α-cristobalite SiO2(101) surface with 4.9 single silanol groups per nm², C atom (in C13H17HfO4; bonded to H, 2 C and Hf; C-C 1.41 to 1.42 Å, C-Hf 2.53 Å; one of 4 alike) of the adsorbed product of the step O-Hf(MeCp)2(OMe)* + O3 → O-Hf(MeCp)(OMe)(MeCpO3)* (earlier: Hf(MeCp)2Me(OMe) binds at O-H and loses Me as CH4), coverage = 0.61/nm2 / HSE06 ΔSCF on r2SCAN+rVV10 geometries (remark: its lab check passed, but had no case like this; the product may have lower forms) / core-level C 1s binding energy (from the vacuum level of the adsorbate-free surface, calibrated to one measured line) 290.40 eV